DFT results

P on the Si site at the (131) twin boundary in C54 TiSi2, Si replaced by the solute 3.2 Å from the plane of the boundary, one solute every 0.73 nm², axes a, b, c in order of increasing length by r²SCAN (remark: not checked against measurements) → segregation energy E_seg (zero: solute substituting in bulk TiSi2, negative: bound) 0.12 eV